First-principles data

HSE06 on r2SCAN geometries run on amorphous ternary oxide containing indium and gallium in a mole ratio of 1 to 5, defect-free (remark: such values missed their lab check, which had only other elements; a learned potential made the glass) finished: ensemble average of the mean ¹¹⁵In C_Q magnitude over 8 quenched structures = 229 MHz, minimum over 8 quenched structures of the average absolute quadrupolar coupling C_Q for ¹¹⁵In = 187 MHz, ¹¹⁵In NMR quadrupolar coupling C_Q (mean absolute value, maximum over 8 melt-quench models) = 255 MHz, 1σ inter-sample scatter of the mean ¹¹⁵In NQCC magnitude, C_Q, over 8 quenched models = 23 MHz